Simulation summary

According to rev-vdW-DF2, penetration of atomic chlorine into the silicon-terminated (011) surface of PtSi (axes b < a < c, 1.3 Cl atoms/nm², from its most stable site on the surface to that 2.37 to 4.73 Å deep) (remark: not checked against measurements; rough, as the saddle is mainly a motion of other atoms; the saddle leads to a state with a displaced host atom) has a zero-point correction to the barrier of 0 eV and a rate prefactor (300 °C) of 1.1e+12 s⁻¹.